{"formula": "β-Si3N4", "sg": "P63/m, hexagonal", "case": "cadmium replacing silicon, defects of charge -2 at 1 × 10²⁰ cm⁻³, no scattering by free electrons or holes", "xc": "HSE06 (partly with r²SCAN force constants) + T-matrix and Boltzmann transport", "remark": "the same calculation in r2SCAN missed its lab check on dopants that give free carriers; this method makes the pure crystal's conductivity far too high", "⟨τph-def⁻¹⟩ at 2 THz (mass difference only) [ns⁻¹]": 1.5, "⟨τph-def⁻¹⟩ at 3 THz (mass difference only) [ns⁻¹]": 14, "⟨τph-def⁻¹⟩ at 4 THz (mass difference only) [ns⁻¹]": 54, "⟨τph-def⁻¹⟩ at 6 THz (mass difference only) [ns⁻¹]": 190, "⟨τph-def⁻¹⟩ at 8 THz (mass difference only) [ns⁻¹]": 90, "⟨τph-def⁻¹⟩ at 12 THz (mass difference only) [ns⁻¹]": 65}
{"formula": "Si vacancy near the SiO2/4H-SiC interface on the polar faces (model 3)", "case": "d = 0.6 Å into 4H-SiC at interface 1 (Si face (0001) facing SiO2), bonds to 3 C + 1 O", "xc": "hybrid DFT (HSE06)", "remark": "one site in one model; includes a wider rearrangement of the stack; this method missed its lab check", "vertical -2-to--3 level measured from the valence band maximum of 4H-SiC [eV]": 3.40, "E_relax after vertical transition (-2 → -3) [eV]": 0.42, "vertical -3-to--2 level measured from the valence band maximum of 4H-SiC [eV]": 2.55, "E_relax after vertical transition (-3 → -2) [eV]": 0.43, "offset ΔQ of the potential energy minima in the configuration coordinate diagram, -2/-3 [amu^½ Å]": 1.1}
{"formula": "clean Al(111) single-crystal surface", "case": "ordered monolayer of the carboxylic acid C7H5F9O2 (R-COOH → RCOO* + ½ H2, R = 1H,1H,2H,2H-perfluorohexyl), coverage 2.42 molecules nm⁻², 1 per surface cell", "xc": "rev-vdW-DF2", "remark": "this kind of calculation missed its lab check", "monolayer thickness (top atom of the uncoated surface to top atom of the molecules, excluding H) [angstrom]": 8.3}
{"formula": "gaseous WOCl", "case": "name: chlorooxotungsten", "xc": "binary-encounter-Bethe (BEB) theory on G0W0 levels//ωB97X-D3(BJ)", "remark": "not checked against measurements", "electron-impact total ionization cross section (TICS) at 10 eV [Å²]": 0.115, "electron-impact total ionization cross section (TICS) at 12 eV [Å²]": 0.539, "electron-impact total ionization cross section (TICS) at 15 eV [Å²]": 1.89, "electron-impact total ionization cross section (TICS) at 20 eV [Å²]": 4.31, "electron-impact total ionization cross section (TICS) at 30 eV [Å²]": 7.30, "electron-impact total ionization cross section (TICS) at 50 eV [Å²]": 9.61}
{"formula": "bare monoclinic-phase HfO2 (001) substrate", "case": "surface Hf atom (bonded to 6 O, and to N of the adsorbate; 1.0 Å below the adsorbate-free surface's top heavy atom) beside intact adsorbed N2H4, 0.95 nm⁻² coverage", "xc": "PBEsol ΔSCF on r²SCAN+rVV10 geometries", "remark": "its lab check passed, but had no case like this; the surface is metastable, as it has a lower form; its calibration, in a metal, may not carry over; less sure for a transition metal in a compound", "EB(Hf 4f7/2) (adsorbate-free surface E_vac = 0, calibrated to one experimental line) [eV]": 21.86}
{"formula": "gallium zinc oxide (amorphous, 2 Ga per 1 Zn)", "case": "Ga atom (bonded to 4 O; 3.74 Å from the defect) at interstitial H (charge -1; as a hydroxyl; nearest metals Ga at 2.4 Å, Zn at 2.7 Å, Ga at 2.8 Å, Ga at 3.0 Å and Ga at 3.0 Å)", "xc": "HSE06 on r²SCAN geometries", "remark": "such values missed their lab check; a learned potential made the glass; metals trap two of the electrons", "⁷¹Ga quadrupolar coupling constant C_Q [MHz]": 18.4}
{"formula": "NH3 adsorbed on the Mo(321) surface precovered with 6.3 × 10^14 Br atoms/cm²", "case": "lateral cell area: 1.11 nm²", "xc": "rev-vdW-DF2", "remark": "the layer rearranges into a higher form than its reference, and a lower one may exist", "net charge of the adsorbed species by Bader analysis [e]": 0.08, "change in work function due to adsorption [eV]": -0.16, "largest harmonic frequency of the adsorbed species [cm⁻¹]": 3420}
{"formula": "otherwise unpassivated Ge(001)-(2×1)", "case": "reaction SnH2* → SnH* + H* (decomposition of an adsorbed fragment; the group's H moves to a surface Ge atom that is bonded to its site) bridging neighbouring atoms of two dimers in one row (Ge and Ge), lateral cell area of 2.56 nm²", "xc": "r²SCAN+rVV10", "remark": "a state with two lone dangling bonds may have a lower, spin-polarized form; the surface rearranged as it relaxed", "ΔZPE of reaction [eV]": 0.02}
{"formula": "amorphous Si:H at 10 at.% H concentration (cell composition H12Si108)", "case": "reaction Si-H + HCl → Si-Cl + H2 of one molecule with one Si-H bond, cleaving one typical 1.5 Å bond, attacked Si center with r_Si–H = 1.50 Å and r_Si–Si = 2.38/2.39/2.41 Å, leaving H coordinated by 1 Si", "xc": "r²SCAN on r²SCAN+rVV10 geometries", "remark": "not checked against measurements; a learned potential made the glass; some cells of the glass have a lower form", "reactant complex energy with respect to the isolated molecule and the empty glass [eV]": 1.08}
{"formula": "first transition state in the aqueous cleavage of the Sn-O bond of Sn(CH3)(OH)2-OSn(OH)2CH3 (a cluster model of a tin-oxo resist) by Cl⁻", "case": "3 further explicit waters, etchant at 1 mol/L, a path on which the metal first binds the new group; at this point: Sn-Cl forms", "xc": "ωB97M-V/SMD//B3LYP-D4", "Wiberg bond order between the central Sn and the leaving O": 0.54, "WBI(Sn–Cl, forming)": 0.13}
{"formula": "FeSi-type RuSi", "case": "silver interstitial", "xc": "DD-RSH-CAM", "remark": "an unsure finite-size correction; a lower state may be missing; the guest may have taken a host atom's site; spin-orbit coupling matters here, and is left out; less sure for a partly filled d or f shell; a charge may not be stable; this method missed its lab check", "(+1/0) level relative to the valence band maximum [eV]": 0.27, "(+1/0) level's depth below the conduction band minimum [eV]": 0.20}
{"formula": "gas-phase reaction MoO2Cl2 + SiH4 → MoO2HCl + SiH3Cl", "xc": "transition-state theory on PBE0-D3(BJ)", "remark": "not checked against measurements", "common logarithm of the pseudo-unimolecular rate constant in s⁻¹ at 300 °C with the co-reactant at 100 Pa": -6.5}
{"formula": "amorphous In-Zn oxide (In:Zn = 1:2)", "case": "Zn atom (bonded to 4 O at 1.92 to 2.11 Å), defect-free, quenched sample 3", "xc": "DFT (r2SCAN)", "remark": "such values missed their lab check; a learned potential made the glass", "C_Q (e²qQ/h) of ⁶⁷Zn [MHz]": -23.7, "η (EFG)": 0.29}
{"formula": "gas-phase dissociative ionization e⁻ + LaEt2(NH2) → LaEt2⁺ + NH2 + 2 e⁻", "xc": "CCSD(T)//ωB97X-D3(BJ)", "remark": "not checked against measurements", "thermochemical threshold at 0 K [eV]": 8.72}
{"formula": "amorphous 3:1:2 indium-gallium-zinc oxide", "case": "Zn atom (bonded to 4 O; 3.74 Å from the defect) at interstitial H (charge -1; as a hydroxyl; nearest metals Ga at 2.3 Å, Zn at 2.5 Å, In at 2.6 Å, In at 2.8 Å and Zn at 2.8 Å)", "xc": "HSE06 on r²SCAN geometries", "remark": "such values missed their lab check; a learned potential made the glass; it may ionize in a larger cell; metals trap two of the electrons, and in HSE06 such forms are almost never as stable as charge +1; the sign means little, as η is near 1", "C_Q (e²qQ/h) of ⁶⁷Zn [MHz]": -23.4}
{"formula": "indium zinc oxide (amorphous, 2 In per 1 Zn)", "case": "In atom (bonded to 6 O; 3.68 Å from the defect) at interstitial H (charge -1; as H on metal; nearest metals Zn at 1.8 Å, In at 1.9 Å, Zn at 2.3 Å, Zn at 2.9 Å and In at 3.5 Å)", "xc": "DFT (r2SCAN)", "remark": "not checked against measurements; a learned potential made the glass; usually not the lowest form at this charge; without the cell's charged background, about 0.2 eV higher per unit of positive charge; with the core hole its sign may differ", "In 1s XPS binding energy shift (initial-state approximation) referenced to the mean of all In sites in the defect-free film [eV]": -0.32, "ΔEB(In 1s, initial state) with respect to the same site in the defect-free cell [eV]": 0.07}
{"formula": "sapphire (Al2O3)", "case": "carbon-lanthanum pair (C(O)–La(Al)), charge-state-specific ground-state geometry", "xc": "hybrid DFT (HSE06)", "remark": "the supercell may bias an open shell's anisotropy; not checked against measurements", "P_min (q = -1, EF at VBM), lowest principal value of the elastic dipole tensor Pij (P > 0 for expansion) [eV]": 22.9, "intermediate principal double-force moment of the defect (elastic dipole, positive = expansive), charge -1, Fermi level at the top of the valence band [eV]": 46.8, "largest principal value of the elastic dipole tensor in charge state -1 with the Fermi level at the VBM (positive for lattice expansion) [eV]": 51.3}
{"formula": "gas-phase insertion SiH(N(CH3)2)3 + SiF2 → CH3N(CH3)Si(N(CH3)2)(SiHF2)N(CH3)CH3", "xc": "PW6B95-D3(BJ)//ωB97X-D3(BJ)", "molar reaction enthalpy ΔrH at T = 298 K [kJ/mol]": -120.8}
{"formula": "tetragonal (P42/nmc) Hf0.5Zr0.5O2 with Na on 6.25% of the cation sites and compensating vacancies on 4.69% of the O sites", "case": "stress-free, one quasi-random Hf15Zr15Na2O61 cell", "xc": "hybrid DFT (HSE06)", "remark": "the same calculation in r2SCAN+rVV10 missed its lab check; the tetragonal cell is distorted, and is tetragonal only on average; linear only in small fields", "mean static k value at fixed strain": 28.0, "lowest principal static κ at fixed strain": 26.3, "middle eigenvalue of the static dielectric tensor at fixed strain": 27.7, "largest principal static εr at constant strain": 30.0}
{"formula": "gas-phase conversion of Ti(CH3O)Cl3 to Ti(CH3O)2Cl2 via protonolysis by CH3OH with release of HCl", "xc": "PBE0-D3(BJ)//ωB97X-D3(BJ)", "remark": "the same calculation in ωB97M-V missed its lab check on transition metals' reaction enthalpies", "molar reaction enthalpy ΔrH at T = 298 K [kJ/mol]": 2.8}
{"formula": "amorphous In-Zn oxide (In:Zn = 5:1)", "case": "In atom (bonded to 5 O at 2.08 to 2.42 Å), defect-free, quenched sample 3", "xc": "HSE06 on r²SCAN geometries", "remark": "such values missed their lab check, which had only other elements; a learned potential made the glass", "¹¹⁵In quadrupole coupling C_Q (eQV_zz/h) [MHz]": -141}
{"formula": "H-occupied O vacancy in amorphous In-Ga oxide with In:Ga = 2:1", "case": "mean value over the sites", "xc": "HSE06 + transition-state theory with r²SCAN prefactors", "remark": "a learned potential made the glass; not checked against measurements; in r2SCAN it would probably ionise first at some sites", "log10 of the jump rate in Hz at 100 °C, lowest-barrier H hop between metal neighbours, charge state +1": -9.4, "log10 of the jump rate in Hz at 250 °C, lowest-barrier H hop between metal neighbours, charge state +1": -2.9, "log10 of the jump rate in Hz at 400 °C, lowest-barrier H hop between metal neighbours, charge state +1": 0.7}
{"formula": "amorphous 1:4:1 indium-gallium-zinc oxide", "case": "In atom (neighbours O at 2.04, 2.07, 2.08 and 2.08 Å; nearest metal Ga at 3.37 Å; 4.01 Å from the defect) at an O vacancy with one H 2.2 Å away (charge 0; as H on metal; the missing O was bonded to 3 Ga; the metals nearest to the vacant site are Ga at 1.6 Å, Ga at 1.7 Å, Ga at 2.4 Å, Ga at 3.7 Å and Ga at 3.7 Å)", "xc": "DFT (r2SCAN)", "remark": "a learned potential made the glass; this form is never the stable one in HSE06", "l = 0 component of the spin population in the atom's PAW augmentation sphere [electrons]": 0.000, "on-site p spin magnetisation within the PAW radius [electrons]": 0.000, "on-site d spin population (PAW sphere) [electrons]": 0.000}
{"formula": "wurtzite Al0.67Sc0.33N(0001) film sandwiched between Ti-terminated TiN(111) electrodes under short-circuit conditions", "case": "8 cation planes thick, ordered alloy with zigzag chains of the rarer cation, rock-salt TiN strained to fit the film, abrupt single-domain model, with W in place of the metal of the electrode's first plane at its top interface, at the top electrode", "xc": "RPBE on r²SCAN+rVV10 geometries", "remark": "the same calculation in r2SCAN+rVV10 missed its lab check; the electrode is strained by up to 5.6%; an electrode reconstructed; includes any change in the interface's bonding", "change in the interfacial barrier EC − EF on ferroelectric switching (P away from minus toward the electrode) [eV]": -0.67}